Simulation summary

Q: What does MACE-MPA-0 (machine-learned potential) give for Co3CuAl2 (P4mm)?
A: The average volume per atom is 11.7 A^3/atom.

Q: What does MS0 give for Cs2NbO6Ta (Imm2) (remark: doubtful: it includes the strain energy of another functional's geometry)?
A: The ΔH_f is -2.59 eV atom⁻¹.

Task: estimate the hybrid DFT (HSE06) result for Cd4SnTe5 (Imm2).
Answer: computed E_g^dir 1.826 eV

Task: estimate the WC result for Pd2Cd5Au (Cmmm).
Answer: density of states within about 0.4 eV of the Fermi energy 0.336 states/eV per atom

Q: What does DFT (r2SCAN) give for LuYPd4Al2 (P-6m2)?
A: The average volume per atom is 18.4 A^3/atom.

Q: What does MS1 give for Zr2PdAl3 (R-3m)?
A: The computed bandgap energy is 0.00 eV.

Task: estimate the MACE-MPA-0 (machine-learned potential) result for La3OSn (Imm2).
Answer: ΔH_f -1.51 eV atom⁻¹

Task: estimate the hybrid DFT (HSE06) result for Mn2Se4Si (Cmmm).
Answer: bulk modulus K 55 GPa